Calculations on a Re_Nb center in B-Nb₂O₅ with DFT-r2SCAN (remark: this charge state isn't settled) yield a Bader charge on Re for defect charge state q = +2 of 3.14 e, a Bader charge on Re for defect charge state q = +1 of 2.92 e, a Bader charge on Re for defect charge state q = 0 of 2.70 e, a Bader charge on Re for defect charge state q = -1 of 2.47 e and a Bader charge on Re for defect charge state q = -3 of 2.16 e.